a free-standing (101) film of 6 cation layers cut from polar orthorhombic (Pca21) Hf0.5Zr0.5O2, polar axis c, Hf and Zr in alternate planes, with 3 H2O taken up on each face and 1 × (H⁺ taken off on the positive face and H⁺ added on the negative face) per 37 Å² cell; one-shot HSE06 on r2SCAN+rVV10 orbitals and geometries (remark: not checked against measurements; sensitive to the arrangement of H; the k-mesh can miss a band edge); bulk-referenced electron affinity (positive polarization face): 1.83 eV; electron affinity E_vac − EC (bulk EC, surface with negative bound polarization charge): 0.57 eV
a free-standing (110) film of 8 cation layers cut from monoclinic (P21/c) ZrO2, with 1 H2O taken up on each face per 39 Å² cell; one-shot HSE06 on r2SCAN+rVV10 orbitals and geometries (remark: not checked against measurements; sensitive to the arrangement of H; the k-mesh can miss a band edge); bulk-referenced electron affinity (average of the two surfaces): 2.29 eV
a free-standing (110) film of 8 cation layers cut from rutile (P42/mnm) TiO2, bare; r2SCAN+rVV10 (remark: not checked against measurements; the k-mesh can miss a band edge); bulk-referenced electron affinity (average of the two surfaces): 5.28 eV
freestanding HfO₂ membrane with (100) faces and 6 cation layers, derived from the polar oIII polymorph (Pca2_1), polar axis c, 1×2 cell, bare; HSE06 on r2SCAN+rVV10 geometries (remark: not checked against measurements; the k-mesh can miss a band edge); bulk-referenced electron affinity (average of the two surfaces): 2.63 eV